crystal & system & method & remark & E$_{t}$ − E$_{v}$ (+6/+5), a-InGaZnO$_{4}$ [eV] \\
\hline
C_O near the a-SiO$_{2}$/a-InGaZnO$_{4}$ interface & d$_{int}$ = 2.5 Å (in a-InGaZnO$_{4}$, from interface #2) & HISS & one site in one model; one charge is only metastable; the glass itself may hold the carrier; includes a wider rearrangement of the stack; an unsure charge correction; the same calculation in HSE06 missed its lab check & 4.47 \\